DFT results

SnK2SeTe [P2_1/m, #11] by HSE06 hybrid DFT -> average electron effective mass 0.34 m_0